## Pt2MoSe6 (space group C2/m, monoclinic)
HSE06 results
net magnetic moment μ: 0.2 Bohr magnetons per atom

## Pb3SnZn2Rh8Fe2 (space group I4/mmm, tetragonal), uniaxially strained by +1.6% along [001], zero transverse strain
HSE06 results
remark: doubtful: the run may have ended in a false, metastable or unconverged electronic or spin state
net magnetic moment μ: 0.5 Bohr magnetons per atom

## TiCo3 (space group Fm-3m)
LDA results
net magnetic moment μ: 0.7 Bohr magnetons per atom

## FeTa (space group Pm-3m, cubic), FM configuration
PBEsol results
net magnetic moment μ: 0.5 Bohr magnetons per atom

## RuLaBa2O6 (space group R-3, rhombohedral), -1.6% [1-100] uniaxial strain
r2SCAN results
net magnetic moment μ: 0.3 Bohr magnetons per atom

## Cr3NiN (space group P-4m2), on the lattice of Cr3PtN
OFR2 results
net magnetic moment μ: 0.0 Bohr magnetons per atom

## TlCrF6 (space group R-3), +1.5% biaxial strain in the (0001) plane
PBEsol results
net magnetic moment μ: 0.4 Bohr magnetons per atom

## Sn2Co4Fe3 (space group P-3m1, trigonal)
r2SCAN results
net magnetic moment μ: 1.6 Bohr magnetons per atom

## GaFePdHf (space group I-4m2, tetragonal), shear strain of +3.6% between the [001] and [110] directions
rev-vdW-DF2 results
net magnetic moment μ: 0.0 Bohr magnetons per atom

## CrVMoN3 (space group P3m1), on the lattice of CrVZrN3
LDA results
remark: doubtful
net magnetic moment μ: 0.2 Bohr magnetons per atom

## Ni5Co (space group P4/mmm, tetragonal), (001) biaxial strain, ε = +1.5%
AM05 results
net magnetic moment μ: 0.8 Bohr magnetons per atom

## VN4 (space group P-1, triclinic)
MS1 results
remark: not the ground state
net magnetic moment μ: 0.5 Bohr magnetons per atom

## CrMnB4 (space group P6/mmm, hexagonal)
optB86b-vdW results
net magnetic moment μ: 0.4 Bohr magnetons per atom

## NiSbO4 (space group I41md, tetragonal), in the unit cell of NiPO4
HSE06 results
net magnetic moment μ: 0.2 Bohr magnetons per atom

## IrMnO4 (space group P2/m, monoclinic)
rVV10 results
net magnetic moment μ: 0.4 Bohr magnetons per atom

## Ti2Si2O7 (space group C2/m, monoclinic), +0.75% [010] uniaxial strain
vdW-DF results
net magnetic moment μ: 0.2 Bohr magnetons per atom